Simulation summary

ScGa2 in I41/amd by DFT-r2SCAN → permittivity at 633 nm (ε1) -3.0, permittivity at 633 nm (ε2) 30